First-principles data

Task: estimate the DFT (LDA) result for ZrO2 with the monoclinic P21/c structure and 6.25% cationic substitution by Ti (ε_xx = ε_yy = -1% referred to the polar phase's (111) plane, this phase's own lowest-energy orientation, one SQS realization, Zr30Ti2O64) (remark: not checked against measurements; the monoclinic phase is strongly distorted).
Answer: total energy relative to the ferroelectric orthorhombic (Pca2_1) film 27.4 meV per formula unit

Q: What does DFT (r2SCAN) give for Ce-doped t-ZrO2 (P42/nmc, 6.25% Ce on cation sites) (ε_xx = ε_yy = +3% referred to the polar phase's (111) plane, this phase's own lowest-energy orientation, one SQS realization, Zr30Ce2O64) (remark: the same calculation in r2SCAN+rVV10 missed its lab check; the tetragonal cell is distorted, and is tetragonal only on average)?
A: The total energy relative to the ferroelectric orthorhombic (Pca2_1) film is -1.2 meV per formula unit.

Task: estimate the DFT-PBEsol result for polar orthorhombic ZrO2 (space group 29) with cation-site Ba at 3.12% and compensating O vacancies on 1.56% of the O sublattice (ε_xx = ε_yy = +3% referred to the polar phase's (111) plane, this phase's own lowest-energy orientation, one SQS realization, Zr31BaO63) (remark: not checked against measurements).
Answer: total energy relative to the ferroelectric orthorhombic (Pca2_1) film 0.0 meV per formula unit

Task: estimate the DFT (LDA) result for orthorhombic ZrO2 (space group Pbca, antipolar) (epitaxially strained to the (111) plane of the polar phase at +3% biaxial strain, in its own lowest-energy orientation) (remark: not checked against measurements).
Answer: total energy relative to the ferroelectric orthorhombic (Pca2_1) film 2.3 meV per formula unit